Calculated properties

At the r2SCAN+rVV10 level, Bi4 Ti1 (P4/mcc, No. 124) shows a net magnetization of 0.00 Bohr magnetons per atom.
At the DFT (r2SCAN) level, Mg1 Te2 (Pnnm, No. 58) (temperature: 300) shows a LTC in the direction of easiest heat flow at room temperature from the phonon Boltzmann equation at the r2SCAN level of 4.93 W/(m K), an isotopically pure average lattice thermal conductivity at room temperature (r2SCAN, BTE) of 3.56 W/(m K), a four-phonon scattering rate of heat-carrying phonons normalized to their total rate at room temperature (Boltzmann equation, r2SCAN functional) of 16.0 %, a κ-weighted median phonon MFP (r2SCAN, BTE, 300 K) of 20.4 nm, a lattice thermal conductivity along the a axis at room temperature from the Boltzmann transport equation with r2SCAN of 2.89 W/(m K) and a r2SCAN lattice thermal conductivity κ_L in the b direction at room temperature from the phonon Boltzmann equation of 2.58 W/(m K).
At the DFT (PBEsol) level, Cs1 F2 Nb1 O2 (Pc, No. 7) shows a bulk modulus of 50 GPa.
At the hybrid DFT (HSE06) level, Lu4SnGe2O12 (C2/m) shows a calculated minimum direct energy gap of 4.73 eV, a calculated electronic band gap E_g with SOC included of 4.63 eV, a ρ_calc of 8.64 g/cm^3 and an E_hull (compound itself excluded from the hull) of 18 meV/atom.
According to hybrid DFT (HSE06), delafossite CuScO2 (R-3m) (temperature: 300) has a κ_ph at room temperature along the most thermally conductive direction, from the BTE at the HSE06 level of 45.74 W/(m K), a Tr(κ_L)/3 of the isotope-pure crystal at room temperature from the phonon Boltzmann equation with HSE06 of 32.52 W/(m K), a τ_4ph⁻¹/τ_tot⁻¹ for heat-carrying phonons at room temperature (HSE06, Boltzmann equation) of 11.3 %, a thermal-conductivity-weighted median phonon mean free path at room temperature from HSE06 BTE calculations of 112.3 nm, a BTE-calculated a-axis lattice thermal conductivity κ_L at room temperature at the HSE06 level of 24.70 W/(m K) and a lattice thermal conductivity along the b axis at room temperature from the Boltzmann transport equation with HSE06 of 24.70 W/(m K).
At the r2SCAN+U level, Ba4 Fe1 O12 Sr1 Ta2 (Cm, No. 8) (remark: the magnetic order is undecided) shows a net magnetization of 0.20 Bohr magnetons per atom.
At the hybrid DFT (HSE06) level, Ta3NbO6 (P-1) shows an E_f of -2.49 eV per atom.
At the DFT (PBEsol) level, Ag1 As1 Mg1 (F-43m, No. 216) shows a ρ_calc of 5.66 g/cm^3, an E_hull (compound itself excluded from the hull) of 28 meV/atom and a total density of states (TDOS) at E_F of 0.01 per eV per atom.
According to r2SCAN's bands fitted to HSE06's (with spin-orbit coupling), In1 Te1 (P63/mmc, No. 194) (temperature: 600, bands: hse06, carriers: holes, doping: 19) has an E_g used (HSE06+SOC) of 0.70 eV.
At the hybrid DFT (HSE06) level, Hg2As3P (P21) shows a Raman scattering efficiency of the strongest peak above 50 cm⁻¹ (HSE06) of 2714.8 10⁻⁹ per cm and steradian, a total Raman dS/dΩ (HSE06, non-LO modes with ω > 50 cm⁻¹) of 14525.8 10⁻⁹ per cm and steradian, an area of the most intense Raman band as a percentage of the total spectral area (HSE06) of 19 % and a HSE06 maximum zone-center phonon frequency without the non-analytical term correction of 385 cm-1.
At the r2SCAN+rVV10 level, ordered In0.5Al0.5TeI0.5Cl0.5 (P3m1, No. 156) shows a bulk modulus of 19 GPa.
According to DFT (r2SCAN), Ca4Bi6O13 (Amm2) has an E_f of -1.99 eV per atom.
At the DFT (PBEsol) level, Na3LaTa4O12 (Im-3) shows a net magnetization of 0.00 Bohr magnetons per atom.
According to Boltzmann equation in the hybrid HSE06, Ag1 Al1 As4 Si2 (I-4, No. 82) (temperature: 300, grain: 50) has an average lattice thermal conductivity at room temperature from the Boltzmann transport equation (HSE06) of 12.44 W/(m K), a lowest directional lattice thermal conductivity at room temperature from the Boltzmann transport equation with HSE06 of 10.83 W/(m K), an anisotropy factor κ_lat(max)/κ_lat(min) at room temperature from the BTE with the HSE06 hybrid functional of 1.22, a HSE06-BTE average phonon linewidth normalized by frequency at room temperature of 0.63 %, an off-diagonal share of the lattice thermal conductivity at room temperature in an HSE06 BTE calculation of 0.61 % and a HSE06 mean lattice thermal conductivity κ_lat at room temperature including boundary scattering in 50 nm grains of 3.9 W/(m K).
At the DFT (r2SCAN) level, As1 Hf4 Si3 Te4 (P-42m, No. 111) shows a modulus of elasticity in shear of 31 GPa and an E of 74 GPa.
According to a learned potential, harmonic, on a structure that the potential relaxed and DFT didn't, F7 N1 O1 S1 (P1, No. 1) has a MLIP-predicted lowest ω_opt(Γ) (< 0 if imaginary) of 31 cm-1, a highest Γ-point phonon frequency without LO-TO splitting (machine-learning potential) of 1918 cm-1, a minimum phonon frequency over cell-doubling q-points with a machine-learned interatomic potential (negative values denote imaginary frequencies) of 13 cm-1, a MLIP minimum phonon frequency ω_min (negative if imaginary, otherwise 0) of 0 cm-1, a highest phonon frequency from a machine-learned interatomic potential of 1939 cm-1 and a ⟨ω_ph⟩ (ML potential) of 441 cm-1.
At the DFT (r2SCAN) level, Ca1 Ni3 O5 (P21/m, No. 11) shows a cell volume per atom of 9.8 Å³ per atom.
According to DFT (r2SCAN), Ca2 Nb1 O6 Ti1 (P21/c, No. 14) has an ω_p,min over all directions of 3.11 eV, a maximum plasma frequency over all directions of 3.33 eV, a ρ_0λ of 20.7 10⁻¹⁶ Ω m², a ρλ figure of merit along the optimum axis of 19.5 10⁻¹⁶ Ω m², a ρλ figure of merit along the least favorable axis of 22.0 10⁻¹⁶ Ω m² and a root-mean-square Fermi speed ⟨v_F²⟩^(1/2) of 4.19 10⁵ m/s.
According to DFT (r2SCAN), the (201) surface of Al1 B4 Dy1 (Cmmm, No. 65) has a work function φ of 4.05 eV.
At the DFT (r2SCAN) level, Ag1 Al1 Te3 (Pnma, No. 62) shows an E_f of -0.29 eV per atom.
At the DFT (r2SCAN) level, the (100) surface of Be1 O1 (P42/mnm, No. 136) shows an ionization energy of 7.20 eV.
At the DFT (r2SCAN) level, TcC (I41md) shows a net magnetization of 0.00 Bohr magnetons per atom.
According to DFT (r2SCAN), the (10-3) surface of Al4 Li2 N8 Nb1 V1 (P21, No. 4) (remark: perhaps lowered by a distortion) has a surface formation energy of 1.87 J m-2.
At the DFT (r2SCAN) level, Bi1 K3 Te3 (P213, No. 198) shows an E_f of -0.96 eV per atom.
At the HSE06 with spin-orbit coupling where it matters level, SrGd2O4 (Pnma) (remark: without spin-orbit coupling) shows an average electron effective mass of 0.86 m_0.
At the r2SCAN+rVV10 level, As1 Bi1 Sb2 (P4mm, No. 99) shows a ρ_calc of 7.54 g/cm^3, an E_hull (compound itself excluded from the hull) of 44 meV/atom, an energy of cohesion of 2.78 eV per atom and a total density of states (TDOS) at E_F of 0.12 per eV per atom.
According to anisotropic Eliashberg theory in r2SCAN, Ca1 Se3 Y2 (P-3m1, No. 164) has an anisotropic Migdal–Eliashberg critical temperature T_c (r²SCAN, SOC-corrected where applicable) of 1.2 K.
At the r2SCANh level, P4 S1 Zn3 (Pna21, No. 33) shows a calculated E_gap of 1.78 eV.
At the r2SCAN+rVV10 level, ordered Mg3As1.5P0.5 (P42/nmc, No. 137) shows a LTC in the direction of easiest heat flow at room temperature from the phonon Boltzmann equation at the r2SCAN level of 3.65 W/(m K).
According to DFT (r2SCAN), Cd1 Ga4 P4 S1 (R3m, No. 160) has a net magnetization of 0.00 Bohr magnetons per atom.
At the r2SCAN+rVV10 level, As4 Li1 Mg1 Y3 (R3m, No. 160) shows a ρ_calc of 4.85 g/cm^3 and an energy of cohesion of 4.68 eV per atom.
At the G0W0@r2SCAN level, Cu1 O2 Pd1 (Pmna, No. 53) (start: r²SCAN) shows a r2SCAN+G0W0 band gap of 1.74 eV, a spin-conserving E_g^dir (G0W0/r²SCAN) of 1.91 eV, a spin splitting of the conduction band edge (r2SCAN+G0W0) of 0.00 eV and a spin splitting ΔE_VBM (G₀W₀/r²SCAN) of 0.00 eV.